Computed values

Within PBEsol, Ca$_2$S$_6$SnZr (No. 14) (-0.8% biaxial strain in the (001) plane) is found to have a directional harmonic mean hole mass ⟨1/m$_h$*⟩⁻¹ of 0.577 mₑ, an elastic strain energy of 1.273 meV per atom and an average in-plane normal stress (+ tensile, − compressive) of -1.114 GPa. HfSnPt2S8 (C2/c) was studied in LAK, where its directional harmonic mean hole mass ⟨1/m$_h$*⟩⁻¹ equals 1.020 mₑ.